Calculated properties

LDA predicts that Al1 C3 Ge2 N1 Sn1 (Pm) has an energy of mixing from AlSn3C3N and AlGe3C3N in the Pm structure of 44.10 meV/atom.